Computed values

Formula; Space group; Case; Theory; Remark; Result
barium antimonide BaSb2; C2/m; (010) surface, t_film = 5.1 Å; PBEsol; -; work function 3.9 eV
hafnium tungsten oxide HfWO4; Cmmm; -; PBE; -; elastic Debye temperature θD 424.2 K
MoRu intermetallic; P-6m2; neutral molybdenum-on-ruthenium antisite defect, Mo-rich environment, 36 atoms per supercell; r2SCAN; doubtful: it includes the strain energy of another functional's geometry; E_form 1.0 eV
SeTe7W4; Cm; antimony incorporated on the tellurium sublattice (site 6 of 7), 1 out of 14; r2SCAN+rVV10; -; "cell length a 28.83 Å; b lattice parameter 3.508 Å; c lattice constant 6.068 Å; mean distance between the dopant and its 3 nearest neighbours 2.759 Å; relative change in mean atomic volume -0.372 %"
SnP3; R-3m; (10-11) surface, 16.3 Å film; PBE+D3; doubtful: it includes the strain energy of another functional's geometry; specific surface energy 0.6 J m-2
tantalum iridium silicide TaIrSi2; Pmn21; (100) surface, t_film = 8.3 Å; PBE; -; work function 4.7 eV
CrGeTe3; R-3; two-dimensional crystal, 1-layer; PBEsol; -; magnetic moment 0.6 μB/atom
BiMg2SbYb; P3m1; -; PBE; -; cell length a 4.724 Å
(11-20)-oriented As2Ga2InP surface; P3m1; t_film = 10.3 Å; PBE0; -; valence band maximum below the vacuum level 5.8 eV
AgAl5; C2/m; Sn substituting for Al (next to 2 Ag and 10 Al), 1 in 30; SCAN; -; density of electronic states g(E) within roughly 0.4 eV on either side of the Fermi level 0.353 states/eV per atom
yttrium scandium indium nitride YSc5In2N8; R3m; neutral vacancy on the indium sublattice (site 2 of 2), 48-atom host supercell; r2SCAN; -; "average outward displacement of the defect's nearest neighbors 0.120 Å; maximum displacement of a host atom from its unrelaxed position 0.128 Å"
Hf2SSe3; Pm; tellurium incorporated on the selenium sublattice (site 1 of 3), 1 out of 12; rev-vdW-DF2; -; substitution energy E_sub 0.9 eV
C15 Pd2Sr; -; neutral interstitial nitrogen, 24-atom host supercell; PBE; -; density of electronic states g(E) within roughly 0.4 eV on either side of the Fermi level 0.447 states/eV per atom
(110)-oriented pyrite-type O2Ru surface; -; t_film = 5.1 Å; SevenNet-0 (machine-learned potential); -; specific surface energy 1.5 J m-2
Cu2O4S; Fddd; neutral sulfur-on-copper antisite defect, 28-atom host supercell; r2SCAN+rVV10; -; "net spin magnetization integrated over the cell 1 μ_B; maximum atom-resolved spin moment 0.397 μ_B"
CaGaGeH; P3m1; (11-20) surface, 8.3 Å film; PBE0@PBE; -; calculated minimum vertical band gap 1.851 eV